Simulation summary

Crystal & Space group & Functional & Result \\
\hline
pyrochlore Er2V2O7 & - & r²SCAN+U & 5d orbital population per Er atom (occupied states) 1.1; occupied Er 5d band centre relative to the VBM -4.25 eV; 3d orbital population per V atom (occupied states) 2.9; occupied V 3d band centre relative to the VBM -3.44 eV; 2p orbital population per O atom (occupied states) 4.9; occupied O 2p band centre relative to the VBM -3.56 eV \\
MoMnNi2P4 & Pmm2 & r2SCAN & 3p orbital population per P atom (occupied states) 3.6; mean energy of the filled phosphorus 3p states measured from the Fermi level -4.90 eV \\
Pd8GeTe2 & #12 & r2SCAN & 4d orbital population per Pd atom (occupied states) 9.3; mean energy of the filled palladium 4d states measured from the Fermi level -2.94 eV; 4s orbital population per Ge atom (occupied states) 1.4; mean energy of the filled germanium 4s states measured from the Fermi level -9.59 eV; 4p orbital population per Ge atom (occupied states) 2.7; mean energy of the filled germanium 4p states measured from the Fermi level -4.22 eV \\
La4NiB14 & #128 & r2SCAN & 2p orbital population per B atom (occupied states) 2.4; mean energy of the filled boron 2p states measured from the Fermi level -4.18 eV \\
Ca8Pt3Au2 & #65 & r2SCAN & 5d orbital population per Pt atom (occupied states) 9.5; mean energy of the filled platinum 5d states measured from the Fermi level -3.05 eV; 5d orbital population per Au atom (occupied states) 9.9; mean energy of the filled gold 5d states measured from the Fermi level -4.98 eV \\
Tl2Ni(SeO3)2 & #12 & r²SCAN+U+rVV10 & 6s orbital population per Tl atom (occupied states) 1.8; occupied Tl 6s band centre relative to the VBM -3.20 eV; 6p orbital population per Tl atom (occupied states) 0.7; occupied Tl 6p band centre relative to the VBM -3.15 eV; 3d orbital population per Ni atom (occupied states) 8.2; occupied Ni 3d band centre relative to the VBM -3.80 eV \\
C12H18N8O6 & #2 & r²SCAN+rVV10 & 2p orbital population per N atom (occupied states) 3.1; occupied N 2p band centre relative to the VBM -5.48 eV \\
AgBiCu2F8 & #97 & r²SCAN+U & 4d orbital population per Ag atom (occupied states) 9.9; occupied Ag 4d band centre relative to the VBM -0.24 eV; 6s orbital population per Bi atom (occupied states) 1.9; occupied Bi 6s band centre relative to the VBM -8.22 eV; 6p orbital population per Bi atom (occupied states) 0.9; occupied Bi 6p band centre relative to the VBM -5.32 eV \\
Sc3Pd2Ga3 & P-62m & r2SCAN & 3d orbital population per Sc atom (occupied states) 1.8; mean energy of the filled scandium 3d states measured from the Fermi level -2.23 eV; 4d orbital population per Pd atom (occupied states) 9.2; mean energy of the filled palladium 4d states measured from the Fermi level -3.92 eV; 4s orbital population per Ga atom (occupied states) 1.2; mean energy of the filled gallium 4s states measured from the Fermi level -6.30 eV \\
Tl2HgCdF6 & #12 & r2SCAN & 4d orbital population per Cd atom (occupied states) 9.9; occupied Cd 4d band centre relative to the VBM -5.61 eV; 2p orbital population per F atom (occupied states) 5.7; occupied F 2p band centre relative to the VBM -2.50 eV \\
Ti4AuSnC2 & #187 & r2SCAN & 3d orbital population per Ti atom (occupied states) 2.8; mean energy of the filled titanium 3d states measured from the Fermi level -2.42 eV; 5d orbital population per Au atom (occupied states) 9.6; mean energy of the filled gold 5d states measured from the Fermi level -4.68 eV; 5s orbital population per Sn atom (occupied states) 1.4; mean energy of the filled tin 5s states measured from the Fermi level -7.77 eV \\
La2CoPd3Ge4 & #99 & r2SCAN & 5d orbital population per La atom (occupied states) 2.2; mean energy of the filled lanthanum 5d states measured from the Fermi level -2.61 eV; 4f orbital population per La atom (occupied states) 0.2; mean energy of the filled lanthanum 4f states measured from the Fermi level -1.94 eV; 3d orbital population per Co atom (occupied states) 8.0; mean energy of the filled cobalt 3d states measured from the Fermi level -1.42 eV \\
NbMnFeGa & F-43m & r2SCAN & 4d orbital population per Nb atom (occupied states) 4.5; mean energy of the filled niobium 4d states measured from the Fermi level -2.59 eV; 3d orbital population per Mn atom (occupied states) 5.6; mean energy of the filled manganese 3d states measured from the Fermi level -2.91 eV; 3d orbital population per Fe atom (occupied states) 6.7; mean energy of the filled iron 3d states measured from the Fermi level -2.65 eV \\
AgSbSe2F6 & #15 & r2SCAN & 4p orbital population per Se atom (occupied states) 3.9; occupied Se 4p band centre relative to the VBM -2.79 eV; 2p orbital population per F atom (occupied states) 5.6; occupied F 2p band centre relative to the VBM -5.06 eV \\
Nb2GaC MAX phase & #194 & r2SCAN & 4d orbital population per Nb atom (occupied states) 4.1; mean energy of the filled niobium 4d states measured from the Fermi level -3.27 eV; 4s orbital population per Ga atom (occupied states) 1.1; mean energy of the filled gallium 4s states measured from the Fermi level -6.49 eV; 4p orbital population per Ga atom (occupied states) 2.1; mean energy of the filled gallium 4p states measured from the Fermi level -2.98 eV \\
Zr4CoZn & P4/mcc & r2SCAN & 4d orbital population per Zr atom (occupied states) 3.2; mean energy of the filled zirconium 4d states measured from the Fermi level -1.43 eV; 3d orbital population per Co atom (occupied states) 7.9; mean energy of the filled cobalt 3d states measured from the Fermi level -1.98 eV; 3d orbital population per Zn atom (occupied states) 9.9; mean energy of the filled zinc 3d states measured from the Fermi level -7.29 eV \\
SrNi2In & Pmma & r2SCAN & 3d orbital population per Ni atom (occupied states) 8.9; mean energy of the filled nickel 3d states measured from the Fermi level -1.59 eV; 5s orbital population per In atom (occupied states) 1.5; mean energy of the filled indium 5s states measured from the Fermi level -5.69 eV; 5p orbital population per In atom (occupied states) 2.6; mean energy of the filled indium 5p states measured from the Fermi level -2.20 eV \\
Hf3GeP2 & Immm & r2SCAN & 5d orbital population per Hf atom (occupied states) 3.1; mean energy of the filled hafnium 5d states measured from the Fermi level -3.79 eV; 4s orbital population per Ge atom (occupied states) 1.3; mean energy of the filled germanium 4s states measured from the Fermi level -9.51 eV; 4p orbital population per Ge atom (occupied states) 3.1; mean energy of the filled germanium 4p states measured from the Fermi level -3.16 eV \\
Dy3CuSnS7 & #173 & r2SCAN & 5d orbital population per Dy atom (occupied states) 1.8; 3d orbital population per Cu atom (occupied states) 9.7; occupied Cu 3d band centre relative to the VBM -1.73 eV; 5s orbital population per Sn atom (occupied states) 1.2; occupied Sn 5s band centre relative to the VBM -8.72 eV; 5p orbital population per Sn atom (occupied states) 1.9 \\
La5Si2Sb2 & #64 & r²SCAN+rVV10 & 5s orbital population per Sb atom (occupied states) 1.5; mean energy of the filled antimony 5s states measured from the Fermi level -9.16 eV; 5p orbital population per Sb atom (occupied states) 3.7; mean energy of the filled antimony 5p states measured from the Fermi level -2.39 eV \\
LaScMgIn & #216 & r2SCAN & 5d orbital population per La atom (occupied states) 2.8; mean energy of the filled lanthanum 5d states measured from the Fermi level -1.68 eV; 4f orbital population per La atom (occupied states) 0.1; mean energy of the filled lanthanum 4f states measured from the Fermi level -0.87 eV; 3d orbital population per Sc atom (occupied states) 1.7; mean energy of the filled scandium 3d states measured from the Fermi level -1.02 eV \\
Tl2AgVCl6 & #12 & r²SCAN+U+rVV10 & 6s orbital population per Tl atom (occupied states) 2.0; occupied Tl 6s band centre relative to the VBM -3.64 eV; 6p orbital population per Tl atom (occupied states) 0.7; 4d orbital population per Ag atom (occupied states) 9.9; occupied Ag 4d band centre relative to the VBM -1.80 eV; 3d orbital population per V atom (occupied states) 3.4 \\
Rb2K5Au5O2 & #71 & r2SCAN & 4p orbital population per Rb atom (occupied states) 6.0; occupied Rb 4p band centre relative to the VBM -11.03 eV; 3p orbital population per K atom (occupied states) 6.0; occupied K 3p band centre relative to the VBM -14.05 eV; 5d orbital population per Au atom (occupied states) 9.8; occupied Au 5d band centre relative to the VBM -2.80 eV \\
Ag13Ga2 & #2 & r2SCAN & 4d orbital population per Ag atom (occupied states) 9.9; mean energy of the filled silver 4d states measured from the Fermi level -4.92 eV; 4s orbital population per Ga atom (occupied states) 1.5; mean energy of the filled gallium 4s states measured from the Fermi level -6.35 eV; 4p orbital population per Ga atom (occupied states) 2.6; mean energy of the filled gallium 4p states measured from the Fermi level -3.36 eV \\
C13H14FNO6 & #2 & r²SCAN+rVV10 & 2p orbital population per C atom (occupied states) 2.7; occupied C 2p band centre relative to the VBM -4.54 eV; 1s orbital population per H atom (occupied states) 0.7; occupied H 1s band centre relative to the VBM -4.62 eV; 2p orbital population per O atom (occupied states) 4.4; occupied O 2p band centre relative to the VBM -3.49 eV \\
TaW & #227 & r2SCAN & 5d orbital population per Ta atom (occupied states) 4.1; mean energy of the filled tantalum 5d states measured from the Fermi level -2.07 eV; 5d orbital population per W atom (occupied states) 4.9; mean energy of the filled tungsten 5d states measured from the Fermi level -2.28 eV \\
Ca5MgPd6 & #71 & r2SCAN & 4d orbital population per Pd atom (occupied states) 9.7; mean energy of the filled palladium 4d states measured from the Fermi level -2.76 eV \\
WO2F2 & #9 & r²SCAN+rVV10 & 5d orbital population per W atom (occupied states) 2.9; occupied W 5d band centre relative to the VBM -4.60 eV; 2p orbital population per O atom (occupied states) 4.7; occupied O 2p band centre relative to the VBM -2.67 eV; 2p orbital population per F atom (occupied states) 5.5; occupied F 2p band centre relative to the VBM -3.40 eV \\
AlV2F9 & P-3m1 & r²SCAN+U & 3p orbital population per Al atom (occupied states) 0.5; occupied Al 3p band centre relative to the VBM -6.28 eV; 3d orbital population per V atom (occupied states) 2.9; occupied V 3d band centre relative to the VBM -2.37 eV; 2p orbital population per F atom (occupied states) 5.6; occupied F 2p band centre relative to the VBM -4.84 eV \\
Y3Ni2Ge3 & #63 & r2SCAN & 4d orbital population per Y atom (occupied states) 2.1; mean energy of the filled yttrium 4d states measured from the Fermi level -2.53 eV; 3d orbital population per Ni atom (occupied states) 8.9; mean energy of the filled nickel 3d states measured from the Fermi level -1.97 eV; 4s orbital population per Ge atom (occupied states) 1.4; mean energy of the filled germanium 4s states measured from the Fermi level -8.89 eV \\
perovskite PbRuO3 & #62 & r2SCAN & 2p orbital population per O atom (occupied states) 4.9; mean energy of the filled oxygen 2p states measured from the Fermi level -4.49 eV \\
Ba4Sn5Ge2 & P2/m & r2SCAN & 5p orbital population per Ba atom (occupied states) 6.0; mean energy of the filled barium 5p states measured from the Fermi level -13.93 eV; 5s orbital population per Sn atom (occupied states) 1.6; mean energy of the filled tin 5s states measured from the Fermi level -7.04 eV; 5p orbital population per Sn atom (occupied states) 3.1; mean energy of the filled tin 5p states measured from the Fermi level -2.14 eV \\